When the second transition state in the aqueous oxidation of the Ge-Si bond of GeHF2-SiH3 (a cluster model of SiGe) by H2O2 (3 further explicit waters, etchant at 1 mol/L, multistep oxidation; at this point: Ge-Si breaks and H transfer) is calculated with B3LYP-D4/C-PCM, the Ge(central)–Si(leaving) bond length is 2.769 angstrom and the magnitude of the imaginary frequency ν‡ is 323 1/cm.